CH$_4$ on clean In$_{0.5}$Ga$_{0.5}$As(110), molecular adsorption, coverage 0.69 nm⁻² by RPBE-D3//r²SCAN+rVV10 (remark: the same calculation in r2SCAN+rVV10 missed its lab check; the alloy is an ordered stand-in) -> adsorption energy (negative if bound) -0.15 eV
atomic H adsorbed on α-cristobalite SiO2(101) with 4.9 Cl per nm², surface coverage 0.61 /nm² by RPBE-D3//r²SCAN+rVV10 (remark: not checked against measurements) -> adsorption energy (negative if bound) -0.03 eV, adsorption energy (against half a free H2 molecule) 2.25 eV
CF$_2$ on clean MgO(100), molecular adsorption, coverage 0.71 nm⁻² by HSE06-D3//r²SCAN+rVV10 (remark: not checked against measurements; at best metastable, as a reacted form is lower in r2SCAN+rVV10) -> adsorption energy (negative if bound) -1.72 eV
SiH$_4$ adsorbed on a silicon-terminated C54 TiSi$_2$(111) surface already carrying 4.4 CH$_3$CH(CH$_3$)O per square nanometer, slab cell with a surface area of 1.36 nm² by r²SCAN+rVV10//rev-vdW-DF2 (remark: the same calculation in rev-vdW-DF2 missed its lab check on clean surfaces; the surface itself rearranges; the layer rearranges into a lower form than its reference; an adsorbed state may be short-lived; it may split as it lands; the search may have missed a lower arrangement of the layer) -> adsorption energy (negative if bound) -0.15 eV
(di-sec-butylamino)silane adsorbed on bare Cu(111), molecular adsorption, coverage 1.14 nm⁻² by vdW-DF2 (remark: the same calculation in r2SCAN+rVV10 missed its lab check) -> adsorption energy (negative if bound) -0.67 eV
XeF2 adsorbed on AlN(0001), with NH2 on three in four of the top Al atoms and NH3 on the rest, coverage 1.00 per nm², intact by HSE06-D3//r²SCAN+rVV10 (remark: not checked against measurements; the slab has an unscreened polarization field; at best metastable, as a reacted form is lower in r2SCAN+rVV10) -> adsorption energy (negative if bound) -0.32 eV
Hf(NEt2)4 adsorbed on bare Ru(0001), coverage 0.63 per nm², intact by r²SCAN+rVV10 (remark: this method missed its lab check) -> adsorption energy (negative if bound) -3.35 eV
AlMe2Cl adsorbed on bare 4H-SiC(11-20), molecular adsorption, coverage 0.93 nm⁻² by rev-vdW-DF2//r²SCAN+rVV10 (remark: the same calculation in r2SCAN+rVV10 missed its lab check; counts from the monomer, though the vapour can be largely dimers) -> adsorption energy (negative if bound) -3.13 eV
CH$_3$NH$_2$/IrSi(011), Si-terminated, axes b < a < c by RPBE//rev-vdW-DF2 (remark: the same calculation in rev-vdW-DF2 missed its lab check) -> adsorption energy (negative if bound) -0.93 eV, formation energy (against CH4(g), NH3(g) and H2(g)) 0.23 eV
HN(CH3)2 adsorbed on Al/Co-terminated CoAl(110) by optB88-vdW//rev-vdW-DF2 (remark: the same calculation in rev-vdW-DF2 missed its lab check) -> adsorption energy (negative if bound) -1.10 eV, formation energy (against CH4(g), NH3(g) and H2(g)) 0.78 eV
AlMe2Cl adsorbed on hydroxylated wurtzite ZnO(0001), with 5.6 bridging OH per nm², molecular adsorption, coverage 0.92 nm⁻² by RPBE-D3//r²SCAN+rVV10 (remark: not checked against measurements; the slab has an unscreened polarization field; counts from the monomer, though the vapour can be largely dimers; at best metastable, as a reacted form is lower in r2SCAN+rVV10; a bond of the surface opens) -> adsorption energy (negative if bound) -2.91 eV
NF$_3$ on a free-standing MoS$_2$ monolayer, molecular adsorption, coverage 0.72 nm⁻² by rev-vdW-DF2//r²SCAN+rVV10 (remark: not checked against measurements) -> adsorption energy (negative if bound) -0.15 eV
ZnF$_2$* on Mo(110) by r²SCAN+rVV10//rev-vdW-DF2 (remark: the same calculation in rev-vdW-DF2 missed its lab check; an adsorbate has partly split; some starts fell apart, so it may be short-lived) -> adsorption energy (negative if bound) -3.01 eV, formation energy (against Zn(s), HF(g) and H2(g)) -2.42 eV
AlCl₃ adsorbed on a bare ZrN(100) slab, molecularly adsorbed at 0.73 per nm² by r²SCAN+rVV10 (remark: this method missed its lab check; counts from the monomer, though the vapour can be largely dimers) -> adsorption energy (negative if bound) -3.65 eV
CH$_3$CH$_2$CH$_3$(ads) on CoSi(100) with Co/Si termination by r²SCAN+rVV10//rev-vdW-DF2 (remark: the same calculation in rev-vdW-DF2 missed its lab check; the slab's lower magnetic state isn't used) -> adsorption energy (negative if bound) -0.54 eV, formation energy (against CH4(g) and H2(g)) 0.97 eV
HfCp(NMe2)3 adsorbed on Si(111), with one H on each top Si atom, molecular adsorption, coverage 0.87 nm⁻² by RPBE-D3//r²SCAN+rVV10 (remark: not checked against measurements) -> adsorption energy (negative if bound) -0.57 eV
Sn(NMe2)4 adsorbed on bare W(110), coverage 0.88 per nm², intact by r²SCAN+rVV10 (remark: this method missed its lab check; at best metastable, as a reacted form is lower in r2SCAN+rVV10) -> adsorption energy (negative if bound) -3.73 eV
NH$_3$ on fluorinated α-Al$_2$O$_3$(1$\bar{1}$02) with 8.2 nm⁻² terminal F and 8.2 nm⁻² bridging F, molecular adsorption, coverage 0.82 nm⁻² by rev-vdW-DF2//r²SCAN+rVV10 (remark: not checked against measurements; the surface is metastable, as it has a lower form; a bond of the surface opens) -> adsorption energy (negative if bound) -1.54 eV
HF on the unhydrogenated diamond(100) (2×1) surface with symmetric C–C dimers, molecular adsorption, coverage 0.99 nm⁻² by r²SCAN+rVV10 (remark: this method missed its lab check; a lower magnetic state wasn't used) -> adsorption energy (negative if bound) -0.22 eV
Br atom adsorbed on the clean Co(0001) surface, surface coverage 1.19 /nm² by rev-vdW-DF2 (remark: the same calculation in r2SCAN+rVV10 missed its lab check) -> adsorption energy (negative if bound) -3.45 eV, adsorption energy (against half a free Br2 molecule) -2.21 eV
Rh(CH2CHCH2)(CO)2 adsorbed on Rh(211) by rev-vdW-DF2 (remark: this method missed its lab check) -> adsorption energy (negative if bound) -4.30 eV, formation energy (against Rh(s), CH4(g), H2O(g) and H2(g)) 3.38 eV
Pt(111) with adsorbed O$_3$ and no other surface species or termination layer, molecular adsorption, coverage 0.94 nm⁻² by rev-vdW-DF2 (remark: the same calculation in r2SCAN+rVV10 missed its lab check; at best metastable, as a reacted form is lower in r2SCAN+rVV10) -> adsorption energy (negative if bound) -1.84 eV
acetylacetone (enol) adsorbed on amorphous HfO2 with 6.7 OH per nm², molecular adsorption, coverage 0.84 nm⁻² by rev-vdW-DF2//r²SCAN+rVV10 (remark: not checked against measurements; one small patch, and a learned potential made the glass) -> adsorption energy (negative if bound) -1.16 eV
H$_2$O on bare TiO$_2$ anatase (101), molecular adsorption, coverage 0.86 nm⁻² by RPA@PBEsol//r²SCAN+rVV10 -> adsorption energy (negative if bound) -0.85 eV
HfCp2Me2 adsorbed on hydroxylated monoclinic ZrO2(-111), with 4.5 bridging OH per nm², molecular adsorption, coverage 0.75 nm⁻² by RPBE-D3//r²SCAN+rVV10 (remark: not checked against measurements; a bond of the surface opens) -> adsorption energy (negative if bound) -1.08 eV
Al(CH3CH(CH2)CH3)2(N(CH3)2) adsorbed on Al/Sc-terminated Al3Sc(111) by r²SCAN+rVV10//rev-vdW-DF2 (remark: the same calculation in rev-vdW-DF2 missed its lab check) -> adsorption energy (negative if bound) -2.06 eV, formation energy (against Al(s), CH4(g), NH3(g) and H2(g)) 5.57 eV
hexafluorobutadiene adsorbed on amorphous Si3N4 with 4.3 NH2 and 4.3 NH per nm², molecular adsorption, coverage 0.86 nm⁻² by r²SCAN+rVV10 (remark: not checked against measurements; one small patch, and a learned potential made the glass; the surface is metastable, as it has a lower form; at best metastable, as a reacted form is lower in r2SCAN+rVV10) -> adsorption energy (negative if bound) -0.58 eV
atomic O adsorbed on Si0.5Ge0.5(100), with OH on each dimer's Si and H on its Ge, on alternate sides of the row, coverage 0.82 per nm² by r²SCAN+rVV10 (remark: not checked against measurements; one random arrangement of the alloy; a bond of the surface opens) -> adsorption energy (negative if bound) -6.74 eV, adsorption energy (against half a free O2 molecule) -3.91 eV
SiMe3Cl adsorbed on Ir(111), with a quarter layer of O in fcc hollows (2×2), coverage 0.98 per nm², intact by rev-vdW-DF2 (remark: not checked against measurements; at best metastable, as a reacted form is lower in r2SCAN+rVV10) -> adsorption energy (negative if bound) -0.74 eV
HCl on Al-terminated γ-TiAl(110) by RPBE//rev-vdW-DF2 (remark: the same calculation in rev-vdW-DF2 missed its lab check) -> adsorption energy (negative if bound) -0.03 eV
SiMe4 adsorbed on amorphous InGaZnO4 with 6.9 OH per nm², molecular adsorption, coverage 0.86 nm⁻² by ωB97M-V//r²SCAN+rVV10 (remark: not checked against measurements; one small patch, and a learned potential made the glass; the surface is metastable, as it has a lower form) -> adsorption energy (negative if bound) -0.60 eV
(CH₃)₂NNH₂ adsorbed on the N/Ti-terminated TiN(100) surface by r²SCAN+rVV10//rev-vdW-DF2 (remark: the same calculation in rev-vdW-DF2 missed its lab check) -> adsorption energy (negative if bound) -1.30 eV, formation energy (against CH4(g), NH3(g) and H2(g)) 2.45 eV